Compound, Symmetry, Case, Theory, Remark, Result
HfZr4CN4, Imm2, "(010) surface, 9.1 Å film", DFT-HSE06, -, density of states within about 0.2 eV of the Fermi level 0.253 states/eV per atom
copper(II) tetracyanoborate, -, "neutral V(C) center (site 1 of 3) in a sheet, 19-atom simulation cell", DFT-HSE06, doubtful, ionization potential 9.21 eV